Simulation summary

layered perovskite Sr2RuO4 [I4/mmm], (001) surface, 6.3 Å film by vdW-DF-cx -> electronic density of states near the Fermi level (within about 0.2 eV) 0.535 states/eV per atom
ordered Ga$_{0.2}$Al$_{0.8}$N [Cm, no. 8] by GW (G0W0@r2SCAN) -> calculated maximum bandgap in the neighbourhood of the Fermi energy 4.572 eV, calculated energy of the lowest unoccupied state relative to the highest occupied state 4.572 eV
ZrMoS$_{2}$Te$_{2}$ [Cm, no. 8] by LDA (remark: doubtful: it includes the strain energy of another functional's geometry) -> formation energy -0.84 eV per atom
Y2AuZn5 [P21/m], neutral Zn vacancy (5-fold site), 32-atom cell by PBEsol -> electronic density of states near the Fermi level (within about 0.4 eV) 0.559 states/eV per atom
ordered In$_{0.2}$Ga$_{0.8}$As$_{0.4}$Sb$_{0.6}$ [Cm, no. 8], selenium dopant on an antimony site (SeSb) (next to 4 Ga), 1 in 9 by LDA -> calculated energy of the lowest unoccupied state relative to the highest occupied state 0.000 eV
Fe3Ge [Pm-3m], Ag substituting for Fe, 1 in 24 by HSE06 (remark: doubtful) -> substitution energy 1.16 eV
CuSn$_{4}$ [Ccce, no. 68] by MACE-MPA-0 (machine-learned potential) -> formation energy 0.03 eV per atom
TiVGe [P4/nmm] by MACE-MPA-0 (machine-learned potential) -> formation energy -0.58 eV per atom
Pb$_{4}$AsI$_{5}$ [C2/m, no. 12] by PBEsol -> polycrystalline transverse sound velocity 1.213 km s⁻¹, Debye temperature from elastic constants 119.2 K
TeSe2 [C2], neutral Te interstitial, 24-atom cell, Te-rich by HSE06+D3(BJ) (remark: doubtful: it includes the strain energy of another functional's geometry) -> E$_{f}$ 1.43 eV
CaGe3, (101) film, about 13 Å thick, with Sn for the outermost Ge by r²SCAN -> workfunction 4.18 eV
LiBaBiI$_{3}$Cl$_{3}$ [P1, no. 1] by r²SCAN -> volume per atom 35.7 Å^3/atom